La$_3$Pt$_2$ (#148) | DFT (r2SCAN) | lattice constant a: 9.134 Å | lattice constant c: 17.39 Å